First-principles data

According to N12, W2NCl8 (P-1) has a density of states within about 0.4 eV of the Fermi level of 0.641 states/eV per atom.
According to HSE06 hybrid DFT, the tetragonal Y-Ta-Al compound YTaAl(100) surface (#129) (d_slab = 4.1 Å) has a density of states within about 0.2 eV of the Fermi level of 0.489 states/eV per atom.
According to HSE06 hybrid DFT, a (110) film of ScAg8Zn2 (about 8 Å thick (on the ordered crystal's own axes), with Au for the outermost Ag) has a density of states within about 0.2 eV of the Fermi level of 0.332 states/eV per atom.
At the DFT (PBEsol) level, the hexagonal SnSc₄C₂Se(112̄0) surface (#187) (d_slab = 5.1 Å) shows an ionization potential of 3.5 eV.
At the PET-OMAD-S (machine-learned potential) level, the (112̄0) surface plane of hexagonal magnesium copper arsenide (MgCuAs) (#186) (d_slab = 6.1 Å) shows a surface energy of 0.9 J/m².
According to r²SCAN+rVV10, a neutral Al antisite on the Ti site in tetragonal Ti-Ru-Al compound TiRu₂Al (#123) (32-atom simulation cell) has a density of states within about 0.4 eV of the Fermi level of 0.621 states/eV per atom.
At the r2SCAN meta-GGA level, the tetragonal Heusler CoRh₂Sb(100) surface (d_slab = 7.9 Å) shows a work function of 4.5 eV.
At the HSE06+D3(BJ) level, a neutral S-on-Se antisite (site 2 of 5) in In4Ga2Se5S (P3m1) (36-atom cell) shows a computed widest gap near the Fermi level of 1.260 eV and a computed gap between filled and empty levels of 1.260 eV.
According to r2SCAN meta-GGA, tetragonal Zr-Ir-Pt-Ag compound Zr₈IrPt₁₅Ag₈ (#119) has a lattice constant a of 8.240 Å and a lattice constant c of 15.81 Å.
According to DFT-LDA, monoclinic HgSn₂O₂Cl₂ (#12) (remark: doubtful: it includes the strain energy of another functional's geometry) has an energy of formation of -1.1 eV per atom.
According to LAK, BaPbTaNbO6 (I4/mmm) (remark: doubtful: it includes the strain energy of another functional's geometry) has an energy of mixing from BaPbTa2O6 and BaPbNb2O6 in the P4/mmm structure of -16.45 meV/atom.
At the BEEF-vdW level, In3Ga2Te5 (C2/m) shows a density of states within about 0.4 eV of the Fermi level of 0.425 states/eV per atom.
At the SevenNet-0 (machine-learned potential) level, a neutral Cl antisite on the P site in hexagonal TlBa₂PCl₂ (#187) (24-atom supercell, referenced to the pure elements) shows a defect formation energy of -3.1 eV.
At the HISS level, the (010) surface plane of monoclinic strontium hafnium lead oxide (Sr₂HfPbO₆) (#14) (d_slab = 11.8 Å) shows an electron affinity of 3.6 eV.
According to SOGGA, the (010) surface of In5Se (Cm) (3.8 Å film) (remark: doubtful: the cells may differ in a second way, such as a distortion that only some of them made, so their differences needn't come from the stated change) has a work function of 4.2 eV.
According to MGGAC, the (101) surface plane of tetragonal hafnium tin antimonide (Hf₅SnSb₂) (#140) (d_slab = 12.5 Å) has a work function of 4.0 eV.
According to r²SCAN+rVV10, the (112̄0) surface plane of hexagonal nickel tin antimonide (Ni₂SnSb) (#187) (d_slab = 3.9 Å) has a work function of 4.7 eV.
At the TASK level, Ge substituting for N (site 2 of 2) in orthorhombic ZnSiN2 (Pna21) (1 in 16) shows a computed widest gap near the Fermi level of 1.850 eV and a computed gap between filled and empty levels of 0.579 eV.
At the DFT (PBEsol) level, the orthorhombic Cd₃Se₂Te(010) surface (#43) (d_slab = 13.2 Å) shows a surface energy of 0.3 J/m².
According to r2SCAN meta-GGA, the (11-20) surface of Co3PtCu3 (R3m) (3.8 Å film) has a work function of 4.6 eV.
At the DFT (PBEsol) level, the rhombohedral HgCd₃S₂Se₂(112̄0) surface (#160) (d_slab = 10.5 Å) shows an ionization potential of 5.7 eV.
At the vdW-DF-C09 level, orthorhombic lutetium scandium indium fluoride (LuScInF₇) (#71) (remark: doubtful: it includes the strain energy of another functional's geometry) shows an energy of formation of -3.8 eV per atom.
At the PET-OMat-S (machine-learned potential) level, ScNbP (Pnma) shows a volume of 17 Å³ per atom.
At the r²SCAN+rVV10 level, FeAsSe (P21/c) (remark: doubtful: it includes the strain energy of another functional's geometry) shows an energy of formation of -0.2 eV per atom.
According to DFT (PBEsol), trigonal Al₃GaAs₃Sb (#156) (remark: without LO-TO splitting) has a top optical phonon of 370 cm⁻¹.
At the vdW-DF3-opt2 level, a neutral missing Pd atom in tetragonal Rh-Pd-In compound RhPd₂In₄ (#139) (28-atom simulation cell) shows a density of states within about 0.4 eV of the Fermi level of 0.512 states/eV per atom.
At the DFT (PBEsol) level, a Ba substitutional on K in monoclinic potassium trivanadate (KV₃O₈) (#11) (on 1 of 4 sublattice sites) shows a substitution energy of -2.8 eV.
According to HISS, a S substitutional on N in hexagonal scandium aluminum nitride (Sc₃AlN₂) (#194) (on 1 of 16 sublattice sites) has a density of states within about 0.4 eV of the Fermi level of 0.246 states/eV per atom.
According to r²SCAN+SOC, the (10-11) surface of WPd4 (R-3m) (9.5 Å film) has a density of states within about 0.2 eV of the Fermi level of 1.172 states/eV per atom.
According to r²SCAN+SOC, a neutral Mo vacancy (next to 2 Ta and 6 W) in TaW5Mo6 (Immm) (24-atom cell, from the pure elements) (remark: doubtful: it includes the strain energy of another functional's geometry) has a defect formation energy of 3.7 eV.
At the DFT (PBEsol) level, rhombohedral europium oxyfluoride shows a volume of 14 Å³ per atom.
At the r2SCAN meta-GGA level, a Li substitutional on Si (site 2 of 2) in moganite (silicon dioxide) (on 1 of 18 sublattice sites) shows a substitution energy of 11.1 eV.